DFT results

a perfect crystal of fcc Cu (pulled normal to (117) at 0 K with the lateral lattice held and no shear, in its smallest cell, which allows no slip) was studied in DFT-PBEsol (remark: not checked against measurements), where its theoretical strength σth (maximum normal stress in tension) equals 26.4 GPa.